formula, space group, case, method, remark, result
Ru5Pt4, I4/mmm, -, DFT (r2SCAN), -, N(E) within ~0.2 eV of EF 0.851 states/eV per atom
Hf4C3N, -, "(110) film, about 11 Å thick ({100} on the underlying cubic axes)", DFT-PBEsol, -, N(E) within ~0.2 eV of EF 0.163 states/eV per atom
monoclinic CrRu₂(100) slab, #12, d_slab = 18.5 Å, HSEsol, -, N(E) within ~0.2 eV of EF 0.708 states/eV per atom
triclinic Sn₂HgBi₂(001) slab, #2, d_slab = 5.7 Å, hybrid DFT (HSE06), doubtful, N(E) within ~0.2 eV of EF 0.516 states/eV per atom
tetragonal W₅Mo₄(100) slab, #139, d_slab = 14.1 Å, hybrid DFT (HSE06), -, N(E) within ~0.2 eV of EF 0.633 states/eV per atom
monoclinic Zr₆MoAg(100) slab, #12, d_slab = 4.7 Å, hybrid DFT (HSE06), -, N(E) within ~0.2 eV of EF 0.788 states/eV per atom
Ti2InN, R-3m, "(11-20) surface, 9.2 Å film", v2-sregTM, -, N(E) within ~0.2 eV of EF 0.565 states/eV per atom
tetragonal Ag₈Sb(100) slab, #139, d_slab = 4.3 Å, DFT-PBEsol, -, N(E) within ~0.2 eV of EF 0.372 states/eV per atom
HfZrTa₂Si₂, -, "(100) film, about 8 Å thick, with vanadium in place of the outermost tantalum", DFT-PBEsol, -, N(E) within ~0.2 eV of EF 1.103 states/eV per atom
tetragonal Ba₈Ca(110) slab, #139, d_slab = 9.0 Å, DFT (r2SCAN), -, N(E) within ~0.2 eV of EF 1.500 states/eV per atom
cubic RhZn(110) slab, #221, d_slab = 18.9 Å, r²SCAN+SOC, "doubtful: the k-mesh, or the interpolation on it, may be too coarse", N(E) within ~0.2 eV of EF 0.672 states/eV per atom
rhombohedral Ir₃Pt(112̄0) slab, #166, d_slab = 6.8 Å, r²SCAN+rVV10, -, N(E) within ~0.2 eV of EF 1.327 states/eV per atom
tetragonal Sc₅CN₄(001) slab, #87, d_slab = 9.0 Å, optB88-vdW, -, N(E) within ~0.2 eV of EF 0.419 states/eV per atom
hexagonal Mg₃Y₃RhPd₂(101̄0) slab, #189, d_slab = 12.6 Å, optPBE-vdW, -, N(E) within ~0.2 eV of EF 0.726 states/eV per atom
trigonal HfZrO(112̄0) slab, #156, d_slab = 8.1 Å, vdW-DF2, -, N(E) within ~0.2 eV of EF 0.656 states/eV per atom
A15 Fe, Pm-3n, "(001) surface, 11.6 Å film", BEEF-vdW, -, N(E) within ~0.2 eV of EF 0.990 states/eV per atom; spin polarisation of the electronic states near the Fermi level -37.54 %; maximum atom-resolved spin moment 2.943 Bohr magnetons